1. the reaction ZnCl* → Zn* + Cl* on Ru(0001): harmonic transition-state theory on optB88-vdW//rev-vdW-DF2 (remark: the same calculation in rev-vdW-DF2 missed its lab check on barriers) log10(k_f/s⁻¹) at 200 °C 11.8, log10(k_f/s⁻¹) at 300 °C 11.8, log10(k_f/s⁻¹) at 400 °C 11.8, log10 of the backward rate constant in site⁻¹ s⁻¹ at 300 °C and unit coverages 7.9
2. c-elemental silicon, indium at a substitutional site next to iron at an interstitial site, charge +1, spin 2, about Cs symmetry, nucleus: Si with 4 Si at 2.35 to 2.40 Å and 1 Fe at 2.74 Å, 2.74 Å from the atom with the most spin, mean of 2 alike: DFT-HSE06 (remark: the isotropic part lacks core polarization) smallest-magnitude principal value of the ²⁹Si hyperfine tensor -3.38 MHz, ²⁹Si A-tensor principal component of second-largest magnitude -4.49 MHz, ²⁹Si HF tensor principal value A_ii (largest in magnitude) -6.37 MHz
3. monoclinic hafnium dioxide, substitutional carbon on the oxygen site, charge +3, at a 3-fold site of O, C1 symmetry, local vibrational mode: the 2nd highest of 2, an asymmetric O-C-O stretch: RPBE at r2SCAN's lattice (remark: its lab check passed, but had no case like this) vibrational frequency in the harmonic approximation 925 1/cm
4. wurtzite gallium(III) nitride (P6_3mc, #186), substitutional germanium on the gallium site next to hydrogen at an interstitial site, net spin 1 μB at charge +1 and 0 μB at charge 0, in a metastable form at charge 0: DD-r2SCAN (remark: one charge is never the lowest (negative U); the pair isn't bound at some charges; such values missed their lab check) PL FWHM (0 K, hole capture, initial charge 0) 0.45 eV
5. otherwise H-covered Si(001) with a (2×1) reconstruction, reaction SiH2Cl2(g) → SiH2Cl* + Cl* (dissociative adsorption) at the two atoms of one dimer (bare Ge and bare Ge), 2.36 nm² cell: transition-state theory on rev-vdW-DF2//r2SCAN+rVV10 (remark: r2SCAN+rVV10 missed its lab check on barriers) decadic logarithm of the rate per available site in 1/s, from the gas phase over the barrier, at 1 Torr and 400 °C 0.8, decadic logarithm of the rate per available site in 1/s, from the gas phase over the barrier, at 1 Torr and 600 °C 1.0, decadic logarithm of the rate per available site in 1/s, from the gas phase over the barrier, at 1 Torr and 800 °C 1.1, decadic logarithm of the rate per available site in 1/s, from the gas phase over the barrier, at 1 Torr and 1000 °C 1.3, log10(k/s⁻¹) from the adsorbed state at 400 °C 9.0, log10(k/s⁻¹) from the adsorbed state at 600 °C 9.7
6. gas-phase dissociation Fe(allyl)2⁻ → Fe(allyl)⁻ + allyl: ωB97M-V//ωB97X-D3(BJ) (remark: not checked against measurements; a ground state's spin is unsure) dissociation energy at 0 K 2.70 eV
7. thermal ALD of TiSi2 on Si-terminated C54 TiSi2(111) using TiCl4 followed by SiH3N(CH3)2, doses: 10 Pa for 2 s then 100 Pa for 10 s, with 5 s purges: a mean-field microkinetic model on rev-vdW-DF2 (worse than guessing on published processes) (remark: this model missed its lab check; some by-products' volatility is assumed; saturation is unsure, as dense layers rebuild the surface; no growth of TiSi2, with solid SiC favoured; that may be false, as this functional puts deposition too far uphill) net growth per cycle (GPC) of Si at 100 °C 0.00 atoms/nm², net growth per cycle (GPC) of Ti at 100 °C 0.00 atoms/nm², net growth per cycle (GPC) of Si at 200 °C 0.00 atoms/nm², net growth per cycle (GPC) of Ti at 200 °C 0.00 atoms/nm², net growth per cycle (GPC) of Si at 300 °C 0.00 atoms/nm², net growth per cycle (GPC) of Ti at 300 °C 0.00 atoms/nm²
8. the reaction cyclo[CH2CH2CH2CH2CH]* → cyclo[CH2CH2CH2CHCH]* + H* on Al/Ni-terminated NiAl(110): rev-vdW-DF2 length of the breaking C-H bond in the transition state 1.57 Å, imaginary frequency of the transition state (magnitude, rigid slab) 670 1/cm, total net Bader charge of the adsorbed species in the TS geometry -0.49 e, ΔZPE‡ (forward) -0.12 eV